Computed values

Compound; Space group; Case; Method; Remark; Highest phonon wavenumber at q = 0 (without LO–TO splitting) [cm^-1]
AlIn2NSb2; F222, orthorhombic; -; PET-OMAD-S (machine-learned potential); without LO-TO splitting; 330
MnNiSi4; P4/mmm; -; MACE-MPA-0 (machine-learned potential); without LO-TO splitting; 415
Pb2Si6C7Ge; R3m, rhombohedral; -; PET-OMAD-S (machine-learned potential); without LO-TO splitting; 867
1T-platinum diselenide; -; +2.25% biaxial strain in the (0001) plane, other dimensions held; DFT-LDA; without LO-TO splitting; 213
Bi2Sb2Se3Te3; Pm; -; MACE-MPA-0 (machine-learned potential); without LO-TO splitting; 166
Cd2AgPt3; P4/mmm, tetragonal; -; GGA-PBEsol; without LO-TO splitting; 186
PtZnLu2O6; C2/m, monoclinic; -; MACE-MPA-0 (machine-learned potential); without LO-TO splitting; 629
Ta2Cr3Fe; R-3m; -; MACE-MPA-0 (machine-learned potential); without LO-TO splitting; 298
LiBiO3; R3c; -; MACE-MPA-0 (machine-learned potential); without LO-TO splitting; 617
Sn2Zr3HfAs2; P3m1, trigonal; -; SevenNet-0 (machine-learned potential); without LO-TO splitting; 198
Zn3PdBa; Pm-3m, cubic; -; GGA-PBEsol; without LO-TO splitting; 272
HgAlSbS; R3m; -; PET-OMat-S (machine-learned potential); without LO-TO splitting; 409
Hg2Mg4SeTe5; Cm, monoclinic; -; MACE-MPA-0 (machine-learned potential); without LO-TO splitting; 265
NpN; P63mc; -; PET-OMat-S (machine-learned potential); without LO-TO splitting; 379
RuMo2Ti2; I4/mmm, tetragonal; -; MACE-MPA-0 (machine-learned potential); without LO-TO splitting; 282
In5Ga3Te4Se4; P3m1; -; MACE-MPA-0+D3(BJ) (machine-learned potential); without LO-TO splitting; 245
SnCo4Sc5; P4/mmm, tetragonal; -; PET-OMat-S (machine-learned potential); without LO-TO splitting; 304
HgCd7Se7Te; P3m1, trigonal; -; Stillinger-Weber (force field); without LO-TO splitting; 255
Co5Ti6; Immm; -; GGA-PBEsol; without LO-TO splitting; 315
Ga6AlN3As4; R3m; -; PET-OMat-S (machine-learned potential); without LO-TO splitting; 665
InMg2Rh3; P4/mmm, tetragonal; -; GGA-PBEsol; without LO-TO splitting; 327
W3TaC2N2; Cm, monoclinic; -; PET-MAD-S 1.6 (machine-learned potential); without LO-TO splitting; 587
ZnLu2Ge2; Immm, orthorhombic; -; MACE-MPA-0 (machine-learned potential); without LO-TO splitting; 205
SnAlNi; I4mm, tetragonal; -; SevenNet-0 (machine-learned potential); without LO-TO splitting; 224